compound, case, method, remark, mean energy of the minority-spin Ce f level in the conduction band (above the valence band edge) [eV], bottom of the minority-spin Ce f level in the conduction band (above the valence band edge) [eV], top of the minority-spin Ce f level in the conduction band (above the valence band edge) [eV], filling of the minority-spin Ce f level in the conduction band [%], share on Ce of the minority-spin Ce f level in the conduction band [%]
MgZnO₂ (Pmc2₁) with 12.5% Ce substitution for Zn (2.6×10²¹ cm⁻³), "chemically ordered alloy, periodic neutral impurities, r2SCAN lattice of the undoped host, spin-orbit coupling neglected", LAK on r2SCAN geometries, not checked against measurements, 6.39, 5.20, 8.58, 0.0, 75